Computed values

With HSE06@PBE, we obtain for the (010) surface plane of Cd2HgS2Se in Cm, #8 (4.1 Å film) a calculated smallest direct gap of 2.588 eV.